DFT results

## MoPBr in R3m, freestanding sheet, thickness of 4 layers
DFT (r2SCAN) results
remark: doubtful
work function: 3.62 eV

## NbWMo in Fmm2, (1 0 0) facet, slab thickness = 4.8 Å
DFT (PBE) results
work function: 3.85 eV

## Y₂BiO₂ in I4/mmm, (1 0 0) facet, slab thickness = 9.7 Å
DFT (PBE) results
work function: 2.93 eV

## antifluorite Mg2Ge in Fm-3m, (311) surface, 5.8 Å film
DFT (PBEsol) results
work function: 4.23 eV

## Ba2BiSb2 in Immm, (001) surface, 15.0 Å film
DFT (PBE) results
work function: 1.47 eV

## IrCoSi₂, (001)-oriented film, ~9 Å thick, outermost Ir replaced by Ru
WC results
work function: 4.60 eV

## CoNi₃B₂ in Fmm2, (1 1 0) facet, slab thickness = 3.6 Å
DFT (PBE) results
work function: 4.65 eV

## RuCoSi₂ in P2₁, (0 0 1) facet, slab thickness = 9.1 Å
DFT (PBEsol) results
work function: 4.57 eV

## Mg₂SnSiN₄ in I4̄, (1 0 0) facet, slab thickness = 11.8 Å
DFT (r2SCAN) results
work function: 5.46 eV

## Ag2CuSn in Pm, (010) surface, 20.6 Å film
DFT (r2SCAN) results
work function: 4.52 eV

## TiNiSi₄ in R3̄m, (112̄0) facet, slab thickness = 3.7 Å
DFT (PBE) results
work function: 4.33 eV

## FeB-type TiSi in Pnma, (100) surface, 16.3 Å film
DFT (PBE) results
work function: 2.94 eV

## orthorhombic PtSi in Pnma, (1 0 0) facet, slab thickness = 5.6 Å
optB88-vdW results
work function: 5.15 eV
measured: PtSi (Pnma): work function = 4.97 eV

## ScNbInC in P63mc, (10-10) surface, 5.6 Å film
DFT (PBE) results
work function: 4.04 eV

## ZrTiSn₂Se₈ in P2/m, freestanding sheet, thickness of 2 layers
WC+SOC results
work function: 5.73 eV

## In₂GaAsSb₂ in Imm2, (0 1 0) facet, slab thickness = 11.4 Å
DFT (r2SCAN) results
work function: 4.36 eV

## HfSTe, sheet
DFT (PBE) results
remark: doubtful
work function: 4.58 eV

## GaSe, Bi substituting for Se in a sheet, 1 in 18
DFT (PBE) results
remark: doubtful
work function: 5.41 eV

## cubic SrSi₂, (0 0 1) facet, slab thickness = 9.7 Å
DFT (PBE) results
work function: 3.20 eV

## TiSn2Se6 in C2/m, sheet, 1 layer
DFT (LDA) results
work function: 5.82 eV

## HfWTe₈ in P422, (1 0 0) facet, slab thickness = 19.4 Å
DFT (PBE) results
work function: 4.69 eV

## Al₃Co in Pm3̄m, (1 1 1) facet, slab thickness = 8.6 Å
DFT (PBE) results
work function: 4.26 eV

## NbOSe in P6₃mc, freestanding sheet, thickness of 2 layers
DFT (PBE) results
remark: doubtful
work function: 5.33 eV

## Sn₂Si₃C₂Ge₃ in Cm, (0 1 0) facet, slab thickness = 7.5 Å
DFT (PBE) results
work function: 4.44 eV